{"compound": "neutral O atom interacting with a neutral Pb atom in vacuum", "system": "minimum-energy electronic state among those found", "method": "scalar-relativistic r2SCAN", "ΔE from the lowest to the next-lowest electronic configuration found at R = 0.2 Å [eV]": 0.59, "ΔE from the lowest to the next-lowest electronic configuration found at R = 0.25 Å [eV]": 0.55, "ΔE from the lowest to the next-lowest electronic configuration found at R = 0.3 Å [eV]": 0.40, "ΔE from the lowest to the next-lowest electronic configuration found at R = 0.35 Å [eV]": 0.04, "ΔE from the lowest to the next-lowest electronic configuration found at R = 0.6 Å [eV]": 0.27, "ΔE from the lowest to the next-lowest electronic configuration found at R = 0.7 Å [eV]": 0.83}
{"compound": "neutral V atom interacting with a neutral Ba atom in vacuum", "system": "minimum-energy electronic state among those found", "method": "scalar-relativistic r2SCAN", "ΔE from the lowest to the next-lowest electronic configuration found at R = 1 Å [eV]": 0.38, "ΔE from the lowest to the next-lowest electronic configuration found at R = 1.1 Å [eV]": 0.36, "ΔE from the lowest to the next-lowest electronic configuration found at R = 1.3 Å [eV]": 0.03, "ΔE from the lowest to the next-lowest electronic configuration found at R = 1.4 Å [eV]": 0.24, "ΔE from the lowest to the next-lowest electronic configuration found at R = 1.5 Å [eV]": 0.53, "ΔE from the lowest to the next-lowest electronic configuration found at R = 1.6 Å [eV]": 0.32}
{"compound": "neutral Sc atom interacting with a neutral Hg atom in vacuum", "system": "minimum-energy electronic state among those found", "method": "scalar-relativistic r2SCAN", "ΔE from the lowest to the next-lowest electronic configuration found at R = 1.6 Å [eV]": 0.13, "ΔE from the lowest to the next-lowest electronic configuration found at R = 1.8 Å [eV]": 0.28, "ΔE from the lowest to the next-lowest electronic configuration found at R = 2 Å [eV]": 0.33, "ΔE from the lowest to the next-lowest electronic configuration found at R = 2.2 Å [eV]": 0.27, "ΔE from the lowest to the next-lowest electronic configuration found at R = 2.4 Å [eV]": 0.18, "ΔE from the lowest to the next-lowest electronic configuration found at R = 2.6 Å [eV]": 0.05}
{"compound": "neutral Ru atom interacting with a neutral Pd atom in vacuum", "system": "minimum-energy electronic state among those found", "method": "scalar-relativistic r2SCAN", "ΔE from the lowest to the next-lowest electronic configuration found at R = 0.9 Å [eV]": 0.42, "ΔE from the lowest to the next-lowest electronic configuration found at R = 1 Å [eV]": 0.17, "ΔE from the lowest to the next-lowest electronic configuration found at R = 1.1 Å [eV]": 0.12, "ΔE from the lowest to the next-lowest electronic configuration found at R = 1.2 Å [eV]": 0.30, "ΔE from the lowest to the next-lowest electronic configuration found at R = 1.3 Å [eV]": 0.28, "ΔE from the lowest to the next-lowest electronic configuration found at R = 1.4 Å [eV]": 0.10}
{"compound": "neutral He atom interacting with a neutral Ni atom in vacuum", "system": "minimum-energy electronic state among those found", "method": "scalar-relativistic r2SCAN", "ΔE from the lowest to the next-lowest electronic configuration found at R = 1.8 Å [eV]": 0.14, "ΔE from the lowest to the next-lowest electronic configuration found at R = 2 Å [eV]": 0.14, "ΔE from the lowest to the next-lowest electronic configuration found at R = 2.2 Å [eV]": 0.09, "ΔE from the lowest to the next-lowest electronic configuration found at R = 2.4 Å [eV]": 0.06, "ΔE from the lowest to the next-lowest electronic configuration found at R = 2.6 Å [eV]": 0.04, "ΔE from the lowest to the next-lowest electronic configuration found at R = 2.8 Å [eV]": 0.03}
{"compound": "neutral Ba atom interacting with a neutral Os atom in vacuum", "system": "minimum-energy electronic state among those found", "method": "scalar-relativistic r2SCAN", "ΔE from the lowest to the next-lowest electronic configuration found at R = 0.45 Å [eV]": 0.88, "ΔE from the lowest to the next-lowest electronic configuration found at R = 0.5 Å [eV]": 0.03, "ΔE from the lowest to the next-lowest electronic configuration found at R = 0.6 Å [eV]": 0.03, "ΔE from the lowest to the next-lowest electronic configuration found at R = 0.8 Å [eV]": 0.44, "ΔE from the lowest to the next-lowest electronic configuration found at R = 0.9 Å [eV]": 0.69, "ΔE from the lowest to the next-lowest electronic configuration found at R = 1 Å [eV]": 0.67}
{"compound": "neutral Si atom interacting with a neutral Ti atom in vacuum", "system": "minimum-energy electronic state among those found", "method": "scalar-relativistic r2SCAN", "ΔE from the lowest to the next-lowest electronic configuration found at R = 0.15 Å [eV]": 0.39, "ΔE from the lowest to the next-lowest electronic configuration found at R = 0.2 Å [eV]": 0.16, "ΔE from the lowest to the next-lowest electronic configuration found at R = 0.25 Å [eV]": 0.60, "ΔE from the lowest to the next-lowest electronic configuration found at R = 0.3 Å [eV]": 0.85, "ΔE from the lowest to the next-lowest electronic configuration found at R = 0.7 Å [eV]": 0.60, "ΔE from the lowest to the next-lowest electronic configuration found at R = 0.8 Å [eV]": 0.02}
{"compound": "neutral Ti atom interacting with a neutral Pt atom in vacuum", "system": "minimum-energy electronic state among those found", "method": "scalar-relativistic r2SCAN", "ΔE from the lowest to the next-lowest electronic configuration found at R = 1.1 Å [eV]": 0.65, "ΔE from the lowest to the next-lowest electronic configuration found at R = 1.2 Å [eV]": 0.11, "ΔE from the lowest to the next-lowest electronic configuration found at R = 1.3 Å [eV]": 0.01, "ΔE from the lowest to the next-lowest electronic configuration found at R = 1.4 Å [eV]": 0.22, "ΔE from the lowest to the next-lowest electronic configuration found at R = 1.5 Å [eV]": 0.73, "ΔE from the lowest to the next-lowest electronic configuration found at R = 1.8 Å [eV]": 0.30}
{"compound": "neutral Mg atom interacting with a neutral Pt atom in vacuum", "system": "minimum-energy electronic state among those found", "method": "scalar-relativistic r2SCAN", "ΔE from the lowest to the next-lowest electronic configuration found at R = 0.6 Å [eV]": 0.23, "ΔE from the lowest to the next-lowest electronic configuration found at R = 0.7 Å [eV]": 0.59, "ΔE from the lowest to the next-lowest electronic configuration found at R = 0.8 Å [eV]": 0.36, "ΔE from the lowest to the next-lowest electronic configuration found at R = 0.9 Å [eV]": 0.22, "ΔE from the lowest to the next-lowest electronic configuration found at R = 1 Å [eV]": 0.65, "ΔE from the lowest to the next-lowest electronic configuration found at R = 1.1 Å [eV]": 0.60}
{"compound": "neutral Ti atom interacting with a neutral Ga atom in vacuum", "system": "minimum-energy electronic state among those found", "method": "scalar-relativistic r2SCAN", "ΔE from the lowest to the next-lowest electronic configuration found at R = 0.25 Å [eV]": 0.52, "ΔE from the lowest to the next-lowest electronic configuration found at R = 0.3 Å [eV]": 0.20, "ΔE from the lowest to the next-lowest electronic configuration found at R = 0.35 Å [eV]": 0.14, "ΔE from the lowest to the next-lowest electronic configuration found at R = 0.4 Å [eV]": 0.62, "ΔE from the lowest to the next-lowest electronic configuration found at R = 0.45 Å [eV]": 0.01, "ΔE from the lowest to the next-lowest electronic configuration found at R = 0.5 Å [eV]": 0.66}
{"compound": "neutral Na atom interacting with a neutral V atom in vacuum", "system": "minimum-energy electronic state among those found", "method": "scalar-relativistic r2SCAN", "ΔE from the lowest to the next-lowest electronic configuration found at R = 0.6 Å [eV]": 0.56, "ΔE from the lowest to the next-lowest electronic configuration found at R = 0.7 Å [eV]": 0.59, "ΔE from the lowest to the next-lowest electronic configuration found at R = 0.8 Å [eV]": 0.80, "ΔE from the lowest to the next-lowest electronic configuration found at R = 0.9 Å [eV]": 0.01, "ΔE from the lowest to the next-lowest electronic configuration found at R = 1 Å [eV]": 0.90, "ΔE from the lowest to the next-lowest electronic configuration found at R = 1.5 Å [eV]": 0.96}
{"compound": "neutral Ru atom interacting with a neutral Os atom in vacuum", "system": "minimum-energy electronic state among those found", "method": "scalar-relativistic r2SCAN", "ΔE from the lowest to the next-lowest electronic configuration found at R = 1.6 Å [eV]": 0.19, "ΔE from the lowest to the next-lowest electronic configuration found at R = 1.8 Å [eV]": 0.20, "ΔE from the lowest to the next-lowest electronic configuration found at R = 2 Å [eV]": 0.06}
{"compound": "neutral P atom interacting with a neutral Tc atom in vacuum", "system": "minimum-energy electronic state among those found", "method": "scalar-relativistic r2SCAN", "ΔE from the lowest to the next-lowest electronic configuration found at R = 0.8 Å [eV]": 0.69, "ΔE from the lowest to the next-lowest electronic configuration found at R = 0.9 Å [eV]": 0.44, "ΔE from the lowest to the next-lowest electronic configuration found at R = 1 Å [eV]": 0.72, "ΔE from the lowest to the next-lowest electronic configuration found at R = 1.2 Å [eV]": 0.51, "ΔE from the lowest to the next-lowest electronic configuration found at R = 1.3 Å [eV]": 0.28, "ΔE from the lowest to the next-lowest electronic configuration found at R = 1.4 Å [eV]": 0.40}
{"compound": "an isolated pair of neutral Li and Hg atoms", "system": "lowest electronic state found", "method": "scalar-relativistic r2SCAN", "ΔE from the lowest to the next-lowest electronic configuration found at R = 1.6 Å [eV]": 0.16, "ΔE from the lowest to the next-lowest electronic configuration found at R = 1.8 Å [eV]": 0.05, "ΔE from the lowest to the next-lowest electronic configuration found at R = 2 Å [eV]": 0.28, "ΔE from the lowest to the next-lowest electronic configuration found at R = 2.2 Å [eV]": 0.50, "ΔE from the lowest to the next-lowest electronic configuration found at R = 2.4 Å [eV]": 0.70, "ΔE from the lowest to the next-lowest electronic configuration found at R = 2.6 Å [eV]": 0.89}
{"compound": "neutral Ta atom interacting with a neutral Tl atom in vacuum", "system": "minimum-energy electronic state among those found", "method": "scalar-relativistic r2SCAN", "ΔE from the lowest to the next-lowest electronic configuration found at R = 1.1 Å [eV]": 0.05, "ΔE from the lowest to the next-lowest electronic configuration found at R = 1.2 Å [eV]": 0.19, "ΔE from the lowest to the next-lowest electronic configuration found at R = 1.3 Å [eV]": 0.39, "ΔE from the lowest to the next-lowest electronic configuration found at R = 1.4 Å [eV]": 0.39, "ΔE from the lowest to the next-lowest electronic configuration found at R = 1.5 Å [eV]": 0.38, "ΔE from the lowest to the next-lowest electronic configuration found at R = 1.6 Å [eV]": 0.32}
{"compound": "neutral Tc atom interacting with a neutral Hg atom in vacuum", "system": "minimum-energy electronic state among those found", "method": "scalar-relativistic r2SCAN", "ΔE from the lowest to the next-lowest electronic configuration found at R = 0.4 Å [eV]": 0.55, "ΔE from the lowest to the next-lowest electronic configuration found at R = 0.45 Å [eV]": 0.44, "ΔE from the lowest to the next-lowest electronic configuration found at R = 0.5 Å [eV]": 0.47, "ΔE from the lowest to the next-lowest electronic configuration found at R = 0.6 Å [eV]": 0.21, "ΔE from the lowest to the next-lowest electronic configuration found at R = 0.7 Å [eV]": 0.17, "ΔE from the lowest to the next-lowest electronic configuration found at R = 0.8 Å [eV]": 0.09}
{"compound": "neutral Sc atom interacting with a neutral Sr atom in vacuum", "system": "minimum-energy electronic state among those found", "method": "scalar-relativistic r2SCAN", "ΔE from the lowest to the next-lowest electronic configuration found at R = 0.3 Å [eV]": 0.06, "ΔE from the lowest to the next-lowest electronic configuration found at R = 0.35 Å [eV]": 0.03, "ΔE from the lowest to the next-lowest electronic configuration found at R = 0.4 Å [eV]": 0.48, "ΔE from the lowest to the next-lowest electronic configuration found at R = 0.45 Å [eV]": 0.48, "ΔE from the lowest to the next-lowest electronic configuration found at R = 0.5 Å [eV]": 0.55, "ΔE from the lowest to the next-lowest electronic configuration found at R = 0.6 Å [eV]": 0.43}
{"compound": "neutral F atom interacting with a neutral Y atom in vacuum", "system": "minimum-energy electronic state among those found", "method": "scalar-relativistic r2SCAN", "ΔE from the lowest to the next-lowest electronic configuration found at R = 0.25 Å [eV]": 0.80, "ΔE from the lowest to the next-lowest electronic configuration found at R = 0.3 Å [eV]": 0.18, "ΔE from the lowest to the next-lowest electronic configuration found at R = 0.35 Å [eV]": 0.90, "ΔE from the lowest to the next-lowest electronic configuration found at R = 0.4 Å [eV]": 0.90, "ΔE from the lowest to the next-lowest electronic configuration found at R = 0.45 Å [eV]": 0.89, "ΔE from the lowest to the next-lowest electronic configuration found at R = 0.5 Å [eV]": 0.88}
{"compound": "neutral Mg atom interacting with a neutral Cs atom in vacuum", "system": "minimum-energy electronic state among those found", "method": "scalar-relativistic r2SCAN", "ΔE from the lowest to the next-lowest electronic configuration found at R = 3.25 Å [eV]": 0.09, "ΔE from the lowest to the next-lowest electronic configuration found at R = 3.5 Å [eV]": 0.27, "ΔE from the lowest to the next-lowest electronic configuration found at R = 3.75 Å [eV]": 0.42}
{"compound": "single gas-phase pair of neutral Hg atoms", "system": "minimum-energy electronic state among those found", "method": "scalar-relativistic r2SCAN", "ΔE from the lowest to the next-lowest electronic configuration found at R = 0.5 Å [eV]": 0.80, "ΔE from the lowest to the next-lowest electronic configuration found at R = 0.6 Å [eV]": 0.05, "ΔE from the lowest to the next-lowest electronic configuration found at R = 0.7 Å [eV]": 0.93, "ΔE from the lowest to the next-lowest electronic configuration found at R = 0.8 Å [eV]": 0.97, "ΔE from the lowest to the next-lowest electronic configuration found at R = 1.1 Å [eV]": 0.83, "ΔE from the lowest to the next-lowest electronic configuration found at R = 1.4 Å [eV]": 0.03}
{"compound": "an isolated pair of neutral Mn and Pb atoms", "system": "lowest electronic state found", "method": "scalar-relativistic r2SCAN", "ΔE from the lowest to the next-lowest electronic configuration found at R = 0.35 Å [eV]": 0.29, "ΔE from the lowest to the next-lowest electronic configuration found at R = 0.4 Å [eV]": 1, "ΔE from the lowest to the next-lowest electronic configuration found at R = 0.8 Å [eV]": 0.89, "ΔE from the lowest to the next-lowest electronic configuration found at R = 0.9 Å [eV]": 0.29, "ΔE from the lowest to the next-lowest electronic configuration found at R = 1 Å [eV]": 0.07, "ΔE from the lowest to the next-lowest electronic configuration found at R = 1.1 Å [eV]": 0.36}
{"compound": "an isolated pair of neutral Cr and As atoms", "system": "lowest electronic state found", "method": "scalar-relativistic r2SCAN", "ΔE from the lowest to the next-lowest electronic configuration found at R = 1.3 Å [eV]": 0.31, "ΔE from the lowest to the next-lowest electronic configuration found at R = 1.4 Å [eV]": 0.30, "ΔE from the lowest to the next-lowest electronic configuration found at R = 1.5 Å [eV]": 0.84, "ΔE from the lowest to the next-lowest electronic configuration found at R = 2.2 Å [eV]": 0.82}
{"compound": "an isolated pair of neutral Tc and Pb atoms", "system": "lowest electronic state found", "method": "scalar-relativistic r2SCAN", "ΔE from the lowest to the next-lowest electronic configuration found at R = 2 Å [eV]": 0.64}
{"compound": "neutral Br atom interacting with a neutral Ag atom in vacuum", "system": "minimum-energy electronic state among those found", "method": "scalar-relativistic r2SCAN", "ΔE from the lowest to the next-lowest electronic configuration found at R = 0.35 Å [eV]": 0.76, "ΔE from the lowest to the next-lowest electronic configuration found at R = 0.4 Å [eV]": 0.80, "ΔE from the lowest to the next-lowest electronic configuration found at R = 0.45 Å [eV]": 0.44, "ΔE from the lowest to the next-lowest electronic configuration found at R = 0.5 Å [eV]": 0.71, "ΔE from the lowest to the next-lowest electronic configuration found at R = 0.7 Å [eV]": 0.58}